Computed values

- clean c-TaN(100) with a distorted structure, surface N atom (bonded to H and 4 Ta; 0.3 Å above the adsorbate-free surface's top heavy atom) beside reacted HCOOH (split into CHO2 (on Ta) and H (on N)), coverage 0.65 per nm²: RPBE ΔSCF on r²SCAN+rVV10 geometries (remark: its lab check passed, but had no case like this; the thin slab distorts; the surface is metastable, as it has a lower form; the slab is probably too thin, so it may be 0.4 eV off; other products may be lower) E_B(N 1s) (E_F = 0, calibrated to one experimental line) 398.57 eV, XPS chemical shift of N 1s from the substrate component 0.12 eV
- bare W(110) surface, reaction HfCl4 → HfCl3* + Cl* at a full inhibitor layer of ethanethiol (bound by EtSH → C2H5S* + ½ H2; 6.1 per nm²), 1.48 nm² cell: r²SCAN+rVV10 (remark: not checked against measurements; an unconfirmed saddle; other bonds change too; the inhibitors move aside, over an unknown barrier) apparent barrier (transition state vs. separated reactants) -0.87 eV, shift of the transition-state energy by the inhibitor, inhibited less uninhibited surface, each at its best site 2.15 eV
- B2 ScPt (Pm-3m), r2SCAN structure: LAK (remark: the lattice has imaginary phonons at 295 K in one or more functionals) ρ₀λ product (constant mean free path approximation) 7.47 ×10⁻¹⁶ Ω m²
- lone Mo adatom on the Sb-alloyed Co(0001) surface, with Sb in 25% of top-layer sites: RPBE (remark: the same calculation in r2SCAN+rVV10 missed its lab check on metal adatoms; the added element's arrangement is assumed; one such structure, met by chance) adsorption energy of the atom from vacuum, after it has incorporated into or reconstructed the surface -4.922 eV
- Ir_4 on monolayer h-BN, lowest heaped or upright form: r²SCAN+rVV10 min. d(Ir–Ir), intracluster 2.30 Å, minimum distance to surface N atoms 2.22 Å, sum of the Bader charges of the cluster atoms 0.02 e, net Hirshfeld spin moment of the cluster 2.1 μ_B, binding energy of the cluster to the surface, relative to the free cluster in the same frozen geometry (positive if bound) 1.73 eV
- Ir thermal ALD on Ir(111) with IrF6 as the precursor and Si2H6 as the co-reactant, doses: 10 Pa for 2 s then 100 Pa for 10 s, with 5 s purges: a mean-field microkinetic model on rev-vdW-DF2 (worse than guessing on published processes) (remark: this model missed its lab check; some by-products' volatility is assumed; saturation is unsure, as dense layers rebuild the surface; rests on which adsorbates are assumed to crowd each other; the precursor may go on decomposing, so the real window may end far lower; the film may be impure) onset temperature of the ALD window in a scan from 50 to 400 °C 325 °C, maximum ALD window temperature in a 50–400 °C scan 400 °C
- C-type dysprosia, tantalum on the dysprosium site (TaDy), on the 24d site with 6 O neighbours at a mean 2.28 Å: r²SCAN shortest Ta–O separation, defect charge +1 2.01 Å, Ta off-site displacement, q = +1 0.05 Å, shortest Ta–O separation, defect charge 0 1.98 Å, Ta off-site displacement, q = 0 0.54 Å, shortest Ta–O separation, defect charge -1 1.98 Å, Ta off-site displacement, q = -1 0.62 Å
- gas-phase ligand exchange between SiH(CH3)3 and AlCl3 to form SiHCl(CH3)2 and Al(CH3)Cl2: ωB97X-D3(BJ) interatomic distance R(Si-Cl) of the newly created bond in the first product 2.07 Å, Mayer's bond order for the new silicon-chlorine bond in the first-listed product 1.10, Hirshfeld charge q(Si) in the first product 0.37 e, new Al–C bond length in the second product 1.93 Å, Mayer bond order of the new Al-C bond in the second product 1.13, Hirshfeld atomic charge of Al in the second reaction product 0.56 e
- (0001) surface of LaF3, reaction La* + F* + Si(CH3)3(OCH3)(g) → La(OCH3)* + SiF(CH3)3(g) at a top La atom (originally bonded to 9 F), 1.33 nm² cell: r²SCAN+rVV10 (remark: not checked against measurements) ΔE_rxn for the ligand-uptake step 0.01 eV
- glassy InGaZnO4, Zn atom (bonded to 4 O at 1.91 to 2.24 Å), defect-free, quenched sample 2: r²SCAN (remark: such values missed their lab check; a learned potential made the glass) ⁶⁷Zn NMR quadrupolar coupling parameter C_Q 31.1 MHz, quadrupolar asymmetry parameter η_Q 0.28
- gas-phase insertion pathway from MoO2F2 + SiH2 to MoO2(SiH2F)F: ωB97X-D3(BJ) (remark: a species has a lower, rearranged form) reaction entropy ΔS_r (298 K, 1 bar) -135.9 J/(mol K), ZPE contribution to the enthalpy of reaction 15.7 kJ/mol
- the gas-phase reaction BiEt3 + H2O → BiEt2(OH) + C2H6: transition-state theory on ωB97M(2)//PBE0-D3(BJ) (remark: not checked against measurements; the barrier from the reactants' complex may be much higher) log10(k′/s⁻¹), with k′ the pseudo-first-order rate constant at 100 Pa co-reactant and 200 °C -15.5, log10(k′/s⁻¹), with k′ the pseudo-first-order rate constant at 100 Pa co-reactant and 300 °C -12.2, log10(k′/s⁻¹), with k′ the pseudo-first-order rate constant at 100 Pa co-reactant and 400 °C -9.9
- o-hafnia (Pca2_1), carbon-fluorine pair (CO–FO), in its lowest form at each charge: DD-r²SCAN (remark: not checked against measurements) relaxation volume for q = +1, E_F at the VBM 6.8 Å^3, charge-state +1 relaxation volume, Fermi level pinned to the conduction band edge 8.6 Å^3, slope of defect formation energy vs. (001) biaxial tensile strain, charge state +1, Fermi level at VBM -85 meV/%, rate of change of formation energy with axial tensile strain, stress applied along [100] only, charge +1, electron chemical potential at the valence band maximum 30 meV/%
- wurtzite-structure AlN with 16.7% of its cation sites occupied by Sc, (0001) film at 0% biaxial strain, one quasi-random Al40Sc8N48 cell: GGA-PBEsol (remark: the same calculation in r2SCAN+rVV10 missed its lab check) ε_∞,⊥ 4.98, ε_∞,∥ 5.25
- regular Si-Si bond with added F near the interface of nitrided SiO2 on Si(001), 1.2 Å into the Si from interface 1: HSE (remark: one site in one model; not checked against measurements) F detachment energy to a free atom (electron chemical potential at the Si valence band top, positive if bound) 4.67 eV, binding energy relative to an isolated F atom with the Fermi level at Si midgap (positive = bound) 4.10 eV, energy required to remove F as a free atom with E_F at the bottom of the Si conduction band 4.06 eV
- SiMe3(OMe) adsorbed on hydroxylated anatase TiO2(001), with 4.7 terminal OH per nm², coverage 0.78 per nm², intact: rev-vdW-DF2//r²SCAN+rVV10 (remark: not checked against measurements; the real surface's reconstruction is left out) energy of adsorption, negative when adsorption is favorable -0.80 eV
- amorphous phase of In-Ga-Zn-O with 4:1:1 cation stoichiometry, O atom (bonded to 3 In; 3.25 Å from the defect) at an O vacancy (charge +2; the missing O was bonded to 1 In, 1 Ga and 2 Zn; nearest metals In at 2.3 Å, Zn at 2.4 Å, Zn at 2.5 Å, Ga at 3.1 Å and Zn at 3.2 Å): LAK on r²SCAN geometries (remark: such values missed their lab check; a learned potential made the glass; includes a lasting rearrangement of the glass) ¹⁷O quadrupole coupling constant (C_Q) 5.32 MHz
- the reaction Mo(OH)Cl4* + H* → MoCl4* + H2O* on Mo(321): optB88-vdW//rev-vdW-DF2 (remark: this method puts whole depositions too far uphill) ΔE of reaction with adsorbates at infinite separation 0.86 eV
- α-cristobalite SiO2(101) at a single-silanol coverage of 4.9 groups/nm², etch step (*O)3Si(NH2) + HF(g) + H2O(g) → (*O)2SiF(NH2) + *OH + H2O(g) (HF breaking the Si-O back bond, with H2O as the proton's relay), 1.63 nm² cell: HSE06-D3(BJ)//r²SCAN+rVV10 (remark: r2SCAN+rVV10 missed its lab check on barriers) barrier height ΔE‡ above the adsorbed pre-reaction complex 1.17 eV, E(TS) − E(separated reactants) -0.10 eV, ΔE‡_rev (adsorbed products → TS) 0.08 eV
- rhombohedral antimony(III) telluride, yttrium on the antimony site (YSb): r²SCAN+rVV10 with HSE06 band edges (remark: this method missed its lab check) only stable charge state q 0.00 e
- aqueous-phase reaction between HCl and GaCl2(NH2)(H2O) forming NH3 and GaCl3(H2O), undissociated molecules at 1 mol/L in pure water, no explicit solvent: DLPNO-CCSD(T)/CBS//B3LYP-D4 plus ωB97M-V/SMD solvation (remark: checked against only a few measurements) ΔG at 25 °C -5.7 kJ/mol
- Mo on W's site beside a vacancy of S in free-standing monolayer 2H-WS2: rev-vdW-DF2 (remark: a lower bound, as the guest's own compounds aren't counted; not checked against measurements) E_form of the neutral defect, W-rich, Mo reference: bcc bulk 1.50 eV, E_form of the neutral defect, S-rich, Mo reference: bcc bulk 0.25 eV
- the reaction AlH2(acac)* → AlH(acac)* + H* on Ni(111), acac: acetylacetonate: harmonic transition-state theory on rev-vdW-DF2 (remark: this method missed its lab check on barriers; a bond is so stretched that an adsorbate may be little more than its pieces; a pose with a barely broken bond is lower) base-10 logarithm of the forward reaction rate constant in s⁻¹ at 200 °C 12.9, base-10 logarithm of the forward reaction rate constant in s⁻¹ at 300 °C 12.9, base-10 logarithm of the forward reaction rate constant in s⁻¹ at 400 °C 12.9
- HZO (HfZrO4) (Pc), vacancy-hydrogen pair (V_Hf–H_i), polar orthorhombic phase, Hf and Zr in alternate (001) planes, charge -1, atom: Hf with 6 O at 2.00 to 2.24 Å, 3.8 Å from the defect: PBEsol ΔSCF on r²SCAN geometries (remark: such values missed their lab check, which had only other elements; the frozen core may make Hf's shifts 10 to 20% too large) Hf 4f core-level binding energy shift from the defect-free crystal -0.02 eV
- Si0.5Ge0.5(100)-(2×1) with its dimer atoms each bearing one Cl, etch step (*Ge)(*GeCl)(*Si)SiCl + Cl2(g) → (*Ge)(*Si)SiCl2 + *GeCl2 (Cl2 breaking the Si-Ge dimer bond), 1.22 nm² cell: r²SCAN+rVV10 (remark: one random arrangement of the alloy) zero-point energy contribution to the activation energy from the adsorbed state -0.01 eV, difference in zero-point vibrational energy between the transition state and the separated reactants 0.00 eV, zero-point vibrational energy correction to the adsorption energy before reaction 0.01 eV, change in zero-point energy from the separated reactants to the product 0.04 eV
- bare Ru(0001), reaction [C5H6O2]H* + Ti(NMe2)4 → [C5H6O2]Ti(NMe2)3* + HNMe2 (Ti(NMe2)4 = tetrakis(dimethylamido)titanium) at a full inhibitor layer of acetylacetone (enol) (bound by Hacac → C5H7O2* + ½ H2; 2.5 per nm²), less one molecule per cell,, 1.57 nm² cell, gas at 10 Pa: transition-state theory on rev-vdW-DF2//r²SCAN+rVV10 (remark: not checked against measurements; with estimated vibrations) log10 of the forward rate constant from the adsorbed state (s⁻¹) at 250 °C 9.8, decadic logarithm of the reverse reaction rate constant, k in s⁻¹, at 250 °C 9.8, log10 of the reactive sticking coefficient at 250 °C -2.7
- brookite TiO2 with 5 Zr for Ti in 8 formula units, one quasi-random cell, stress-free, space group P1: r²SCAN+rVV10 (remark: not checked against measurements; the brookite cell's phonons weren't tested) smallest unit cell dimension 5.353 Å, intermediate unit-cell dimension 5.645 Å, longest cell parameter 9.719 Å, formula-unit volume 36.71 Å^3, largest deviation of an atom from its ideal position 0.21 Å
- Si(100)-(2×1) with one OH and one H coadsorbed on each dimer in a non-alternating arrangement along the row, surface Si atom (bonded to O and Si, and to 2 F and N of the adsorbate; 0.4 Å below the adsorbate-free surface's top heavy atom) beside reacted NF3 (split into N (on Si) and 3 × F (on Si)), coverage 0.85 per nm²: PBEsol ΔSCF on r²SCAN+rVV10 geometries (remark: other products may be lower) BE(Si 2p3/2) relative to E_vac of the surface prior to adsorption (single-line experimental calibration) 106.14 eV, XPS chemical shift of Si 2p3/2 from the substrate component 2.43 eV
- shorted thin-film capacitor of wurtzite-structured GaN(0001) with C-terminated TaC(111) as top and bottom electrodes, 8 cation planes thick, rock-salt TaC strained to fit the film, single domain: HSE06 band edges on the r²SCAN+rVV10 line-up (remark: this method missed its lab check; an interface reacted; in GaN, electron barriers came out too high and hole barriers too low) E_C − E_F at the interface that the polarisation points away from 1.06 eV, electron barrier Φ_e at the interface with positive bound polarization charge 1.95 eV, Φ_p (P pointing away from the interface) 2.19 eV, depth of the valence-band maximum below the electrode Fermi level (P toward the interface) 1.29 eV
- cyclo-C(CC)CCHCHCH adsorbed on the Al/Ir-terminated IrAl(110) surface: r²SCAN+rVV10//rev-vdW-DF2 (remark: the same calculation in rev-vdW-DF2 missed its lab check) formation energy relative to CH4(g) and H2(g) 10.16 eV
- elementary step CH2OH* → CHOH* + H* over the silicon-terminated (021) facet of C49-phase TiSi2 (axis convention a < c < b): r²SCAN+rVV10//rev-vdW-DF2 (remark: not checked against measurements) ΔE of reaction with adsorbates at infinite separation 0.65 eV
- CuSr (P6_3/mmc), r2SCAN structure: r²SCAN+SOC + Boltzmann transport with a constant relaxation time (remark: the same calculation in r2SCAN missed its lab check on Hall coefficients for a constant mean free path; without dispersion, so weakly bound layers or chains may lie too far apart) ordinary R_H (B ∥ a, B → 0, 295 K) -3.51 ×10⁻¹⁰ m³/C, weak-field ordinary Hall constant at 295 K for a c-axis field (positive if hole-like) 3.73 ×10⁻¹⁰ m³/C, direction-averaged ordinary low-field Hall coefficient R_H at 295 K (negative for electrons) -1.09 ×10⁻¹⁰ m³/C